We ran DFT-PBE on RhCo2Ni in Pmm2, no. 25 and found that its N(E) within ~0.4 eV of EF is 1.125 states/eV per atom, its spin polarization near EF is -41.71 % and its largest single-site spin moment (m_max) is 1.898 Bohr magnetons.
When L12 Pd3Pt is calculated with DFT-PBEsol, the N(E) within ~0.4 eV of EF is 1.577 states/eV per atom.